tetragonal In1 Ni5 Se1 (P4/mmm, no. 123)
functional: DFT (PBEsol)
density of electronic states g(E) within roughly 0.4 eV on either side of the Fermi level: 0.601 states/eV per atom

cubic Cr1 Mn4 W1 (F-43m, no. 216), substitutional Re impurity at the W site, 1 of 4 replaced
functional: SevenNet-l3i5 (machine-learned potential)
substitution energy: 0.23 eV